With DFT-r2SCAN, we obtain for K2SrTc2O5F2 (space group P4/nmm) a density of 4.84 g cm⁻³, a decomposition energy ΔEd (compound minus competing phases) of 89 meV per atom and an atomization energy per atom of 4.98 eV per atom.
With r2SCAN+rVV10, we obtain for a monoclinic GaSn3Sb(401) slab (space group #12) a surface formation energy of 0.74 J m-2.
With r2SCAN+rVV10, we obtain for monoclinic YPSe3 (space group #14) a formation enthalpy of -1.11 eV per atom.
Calculations on orthorhombic Zr2RuIrB4 (space group #31) with DFT-r2SCAN yield a formation enthalpy of -0.80 eV per atom.